DFT results

Q: What does rev-vdW-DF2 give for CH3CH2CH2CH3 adsorbed on Al/Cu-terminated θ-CuAl2(101) (remark: this method missed its lab check on binding energies)?
A: The adsorption free energy in the harmonic approximation at 200 °C and 10 Pa is 0.76 eV, the adsorption free energy in the harmonic approximation at 300 °C and 10 Pa is 0.98 eV and the adsorption free energy in the harmonic approximation at 400 °C and 10 Pa is 1.19 eV.

Q: What does RPBE//rev-vdW-DF2 give for Al(N(CH3)2)2I adsorbed on Al/Cu-terminated η2-CuAl(001) (axes b < c < a) (remark: the same calculation in rev-vdW-DF2 missed its lab check on binding energies)?
A: The adsorption free energy in the harmonic approximation at 200 °C and 10 Pa is 0.05 eV, the adsorption free energy in the harmonic approximation at 300 °C and 10 Pa is 0.38 eV and the adsorption free energy in the harmonic approximation at 400 °C and 10 Pa is 0.71 eV.

Task: estimate the optB88-vdW//rev-vdW-DF2 result for Al(CH3)F2(ads) on RuAl(110) with Al/Ru termination (remark: the same calculation in rev-vdW-DF2 missed its lab check on binding energies).
Answer: adsorption free energy in the harmonic approximation at 200 °C and 10 Pa -0.33 eV, adsorption free energy in the harmonic approximation at 300 °C and 10 Pa -0.06 eV and adsorption free energy in the harmonic approximation at 400 °C and 10 Pa 0.21 eV

Q: What does r2SCAN+rVV10//rev-vdW-DF2 give for CH3CHO adsorbed on Al-terminated NiAl(100) (remark: the same calculation in rev-vdW-DF2 missed its lab check on binding energies)?
A: The adsorption free energy in the harmonic approximation at 200 °C and 10 Pa is -1.30 eV, the adsorption free energy in the harmonic approximation at 300 °C and 10 Pa is -1.02 eV and the adsorption free energy in the harmonic approximation at 400 °C and 10 Pa is -0.75 eV.

Task: estimate the optB88-vdW//rev-vdW-DF2 result for SiBr2Cl2 adsorbed on Si-terminated ZrSi2(021) (axes c < a < b) (remark: the same calculation in rev-vdW-DF2 missed its lab check on binding energies).
Answer: adsorption free energy in the harmonic approximation at 200 °C and 10 Pa 0.74 eV, adsorption free energy in the harmonic approximation at 300 °C and 10 Pa 0.99 eV and adsorption free energy in the harmonic approximation at 400 °C and 10 Pa 1.25 eV

Q: What does r2SCAN+rVV10//rev-vdW-DF2 give for AlCpCl2 adsorbed on Al-terminated D023-ZrAl3(110) (remark: the same calculation in rev-vdW-DF2 missed its lab check on binding energies)?
A: The adsorption free energy in the harmonic approximation at 200 °C and 10 Pa is -0.96 eV, the adsorption free energy in the harmonic approximation at 300 °C and 10 Pa is -0.69 eV and the adsorption free energy in the harmonic approximation at 400 °C and 10 Pa is -0.42 eV.

Q: What does r2SCAN+rVV10//rev-vdW-DF2 give for CO2 adsorbed on Si/Ti-terminated Ti5Si3(0001) (remark: the same calculation in rev-vdW-DF2 missed its lab check on binding energies; run without spin, with rev-vdW-DF2's change with spin added; the program warned about an electronic state)?
A: The adsorption free energy in the harmonic approximation at 200 °C and 10 Pa is -1.28 eV, the adsorption free energy in the harmonic approximation at 300 °C and 10 Pa is -1.03 eV and the adsorption free energy in the harmonic approximation at 400 °C and 10 Pa is -0.79 eV.

Q: What does r2SCAN+rVV10//rev-vdW-DF2 give for Mo(CH2CHCH2)Cp(CO)2 adsorbed on Mo(111) (remark: the same calculation in rev-vdW-DF2 missed its lab check on binding energies; some starts fell apart, so it may be short-lived)?
A: The adsorption free energy in the harmonic approximation at 200 °C and 10 Pa is -4.02 eV, the adsorption free energy in the harmonic approximation at 300 °C and 10 Pa is -3.68 eV and the adsorption free energy in the harmonic approximation at 400 °C and 10 Pa is -3.34 eV.

Q: What does r2SCAN+rVV10//rev-vdW-DF2 give for chd adsorbed on Mo/Si-terminated tetragonal MoSi2(110) (chd: 1,3-cyclohexadiene) (remark: the same calculation in rev-vdW-DF2 missed its lab check on binding energies)?
A: The adsorption free energy in the harmonic approximation at 200 °C and 10 Pa is -0.68 eV, the adsorption free energy in the harmonic approximation at 300 °C and 10 Pa is -0.38 eV and the adsorption free energy in the harmonic approximation at 400 °C and 10 Pa is -0.09 eV.

Task: estimate the rev-vdW-DF2 result for Al(CH3CH(CH2)CH3)2(dmap) adsorbed on Al-terminated Ni2Al3(10-11) (dmap: 1-dimethylamino-2-propoxide) (remark: this method missed its lab check on binding energies).
Answer: adsorption free energy in the harmonic approximation at 200 °C and 10 Pa -0.46 eV, adsorption free energy in the harmonic approximation at 300 °C and 10 Pa -0.15 eV and adsorption free energy in the harmonic approximation at 400 °C and 10 Pa 0.17 eV

Task: estimate the RPBE//rev-vdW-DF2 result for CO adsorbed on the Ir(100) surface (remark: the same calculation in rev-vdW-DF2 missed its lab check on binding energies).
Answer: adsorption free energy in the harmonic approximation at 200 °C and 10 Pa -0.73 eV, adsorption free energy in the harmonic approximation at 300 °C and 10 Pa -0.50 eV and adsorption free energy in the harmonic approximation at 400 °C and 10 Pa -0.28 eV

Task: estimate the r2SCAN+rVV10//rev-vdW-DF2 result for Rh(CH2CHCH2)(CO)2 adsorbed on Rh(100) (remark: the same calculation in rev-vdW-DF2 missed its lab check on binding energies).
Answer: adsorption free energy in the harmonic approximation at 200 °C and 10 Pa -2.95 eV, adsorption free energy in the harmonic approximation at 300 °C and 10 Pa -2.65 eV and adsorption free energy in the harmonic approximation at 400 °C and 10 Pa -2.35 eV

Q: What does optB88-vdW//rev-vdW-DF2 give for SiClI3(ads) on CoSi2(110) with Co/Si termination (remark: the same calculation in rev-vdW-DF2 missed its lab check on binding energies)?
A: The adsorption free energy in the harmonic approximation at 200 °C and 10 Pa is 0.14 eV, the adsorption free energy in the harmonic approximation at 300 °C and 10 Pa is 0.41 eV and the adsorption free energy in the harmonic approximation at 400 °C and 10 Pa is 0.67 eV.